Simulation summary

r²SCAN run on Zr3SiC2 (20-21) (No. 194) finished: specific surface energy = 2.00 J m-2
a learned potential, harmonic, on a structure that the potential relaxed and DFT didn't run on CaTa2Si4O14 (Pc) finished: MLIP-predicted lowest ω_opt(Γ) (< 0 if imaginary) = 58 cm⁻¹, highest Γ-point phonon frequency without LO-TO splitting (machine-learning potential) = 1225 cm⁻¹, lowest phonon frequency at cell-doubling wavevectors from a machine-learning potential (negative if imaginary) = -3 cm⁻¹, upper limit of the phonon spectrum predicted by an ML potential = 1290 cm⁻¹